{"formula": "C", "sg": "Fd-3m", "case": "Cd on C's site, charge -1, spin 1/2, about C3v symmetry, nucleus: C with 4 C at 1.52 to 1.55 Å, 5.38 Å from the atom with the most spin, mean of 3 alike", "xc": "DD-PBE0 on HSE06 geometries", "isotropic ¹³C hyperfine coupling a [MHz]": 9.43, "axial ¹³C hyperfine coupling b (A∥ = a + 2b) [MHz]": 1.29, "net spin on the atom (in its Voronoi cell) [electrons]": 0.009}
{"formula": "4H-SiC", "case": "Cd dopant on a Si site (Cd_{Si}), 4H polytype, charge +1, spin 3/2, on the hexagonal site of Si, about C3v symmetry, nucleus: C with 4 Si at 1.88 to 1.89 Å, 2.88 Å from the atom with the most spin, mean of 6 alike", "xc": "r2SCAN on HSE06 geometries", "remark": "in a test radical the isotropic part was over 25% off the all-electron value", "isotropic ¹³C hyperfine coupling a [MHz]": 5.00, "axial ¹³C hyperfine coupling b (A∥ = a + 2b) [MHz]": 2.29}